Simulation summary

crystal	symmetry	functional	electronic permittivity by r2SCAN	experiment
NaAlSi<sub>3</sub>O<sub>8</sub>	#81	r2SCAN meta-GGA	2.24	-
HgZr<sub>2</sub>O<sub>4</sub>F<sub>2</sub>	#12	r2SCAN meta-GGA	4.34	-
Rb2NaBiF6	Fm-3m, cubic	r2SCAN meta-GGA	2.21	-
lithium aluminum disulfide	#122	r2SCAN meta-GGA	3.99	-
LiBaInSb2	I-4m2	r2SCAN meta-GGA	14.54	-
rubidium hexafluoroarsenate(V)	#166	r2SCAN meta-GGA	1.99	-
Sr3Lu4O9	C2/m	r2SCAN meta-GGA	3.88	-
potassium metaarsenate	#19	r2SCAN meta-GGA	2.44	-
rock-salt caesium fluoride	-	r2SCAN meta-GGA	2.28	electronic permittivity 2.2
Cs2KP	Pmmn	r2SCAN meta-GGA	6.82	-
TiGe<sub>2</sub>O<sub>6</sub>	#31	r2SCAN meta-GGA	4.92	-
Ag3SBr	Pm-3m	r2SCAN meta-GGA	5.99	-
BiAu<sub>3</sub>I<sub>6</sub>	#149	r2SCAN meta-GGA	6.06	-
Na<sub>3</sub>AuS<sub>2</sub>	#72	r2SCAN meta-GGA	3.96	-
hafnium tungstate	#15	r2SCAN meta-GGA	4.28	-
strontium hydride chloride	#129	r2SCAN meta-GGA	3.36	-